We ran PBEsol on HSE06 geometries on the Cl_O–Oᵢ pair in sapphire (Al₂O₃) (charge 0, spin 1/2, about C1 symmetry, nucleus: Al with 4 O at 1.77 to 1.85 Å and 1 Cl at 2.28 Å, 2.93 Å from the atom with the most spin) (remark: this charge is never the stable one; the isotropic part lacks core polarization) and found that its isotropic ²⁷Al hyperfine coupling a is -14.4 MHz and its axial ²⁷Al hyperfine coupling b (A∥ = a + 2b) is 0.93 MHz.

We ran hybrid DFT (HSE06) on the Si_Al–Ti_Al pair in wurtzite AlN (charge 0, spin 1, about C1 symmetry, nucleus: Al with 4 N at 1.85 to 1.91 Å, 2.95 Å from the atom with the most spin) (remark: the isotropic part lacks core polarization) and found that its isotropic ²⁷Al hyperfine coupling a is 7.93 MHz and its axial ²⁷Al hyperfine coupling b (A∥ = a + 2b) is 0.41 MHz.